[BEEF-vdW on rev-vdW-DF2 geometries] clean Pt(111), ordered monolayer of the carboxylic acid C8H8O2 (R-COOH → RCOO* + ½ H2, R = benzyl), surface density 5 molecules per nm², 2 in each cell (remark: not checked against measurements): per-molecule reaction energy ΔEr (from the uncoated surface and gaseous reactant, ΔEr < 0 favorable) = 0.09 eV, WF of the uncoated surface = 5.92 eV
[rev-vdW-DF2] bare tetragonal SrTiO3(001), SrO-ended, ordered monolayer of the sulfonic acid C18H38O3S (R-SO3H → RSO3* + H*, R = octadecyl, H* on a surface anion), surface density 4.95 molecules per nm², 3 in each cell (remark: not checked against measurements): per-molecule reaction energy ΔEr (from the uncoated surface and gaseous reactant, ΔEr < 0 favorable) = -3.94 eV, SAM formation energy per area vs the unfunctionalized surface and gas-phase precursor (favorable when negative) = -19.5 eV/nm²